DFT results

alumotantite (aluminum tantalate), +1% biaxial strain in the (001) plane, other dimensions held
functional: GGA-PBEsol
electron band mass: 0.88 m_0